Compound & Space group & Case & Method & Computed E_gap [eV] \\
\hline
RuCuAl & F-43m & +3% biaxial strain in the (111) plane, other dimensions held & PBE & 0.0 \\
trigonal SrAl2Si2 & P-3m1, trigonal & at 1 GPa & PBEsol & 0.0 \\
tetragonal NaLiB2O4 & I-4, tetragonal & at 6 GPa & PBE & 7.1 \\
Cu6SnSi & Pmm2 & +2.4% uniaxial strain along [010], other dimensions held & AM05 & 0.0 \\
Sc3AlN4 & Cmmm & - & r2SCAN0 & 2.3 \\
Pd2AuAg & Fm-3m & on the lattice of Pd2AuIn & vdW-DF-cx & 0.0 \\
trigonal MgBe2As2 & P-3m1, trigonal & - & HSE06@PBE & 1.0 \\
orthorhombic Cs5Cl3Br2 & Cmmm, orthorhombic & +2% uniaxial strain along [010] & PBE0@PBE & 6.8 \\